formula; space group; system; functional; remark; result
SiH₃N(CH₃)₂_ads → SiH₂N(CH₃)₂_ads + H_ads on silicon-terminated Mo₅Si₃(110); -; -; optB88-vdW//rev-vdW-DF2; "the same calculation in rev-vdW-DF2 missed its lab check; no saddle was found on the path"; "E_max(proposed path) − E(adsorbed reactant) 0.00 eV; barrier along the proposed path, relative to the gas-phase reactant -1.41 eV"
NiSi2; -; A step (close-packed, with a square microfacet) on the (111) surface, fluorite structure, unreconstructed, terrace ending in a whole Si-Ni-Si layer, one layer high, from the vicinal (112) surface with terraces 8.8 Å wide, third lowest-energy edge termination in PBEsol at midway chemical potentials, whose least coordinated atom is Ni with 4 neighbours, with 1 fewer Si atom per period than the crystal and its terraces would have, for the Ni atom with 4 neighbours within 2.80 Å; GGA-PBEsol; -; "z − z_bulk (z along the outward normal of the vicinal surface) -0.21 Å; average change from bulk in the lengths of bonds to neighboring atoms -5.3 %; centre of the occupied d band (εd − EF) -2.36 eV"
C; #227; recoiling C atom, single 46.9 eV recoil along [0.69 1 -0.38] in a 184-atom cell at 0 K, 4-fold C coordination, launched 54° from the vector to a bonded neighbour, initial line of flight passing 0.8 Å from the C atom 4.3 Å ahead; r2SCAN molecular dynamics; -; "t(E_pot,max) 24.5 fs; distance of the primary knock-on atom (PKA) from its initial position when the potential energy is highest 3.42 Å; minimum C–C pair separation r_min attained in the simulation box 1.08 Å"
PhEt adsorbed on Ru(10-11); -; PhEt: ethylbenzene; optB88-vdW//rev-vdW-DF2; the same calculation in rev-vdW-DF2 missed its lab check; "adsorption energy, with more negative values meaning stronger binding -2.56 eV; E_f (vs. CH₄(g), H₂(g)) 4.86 eV"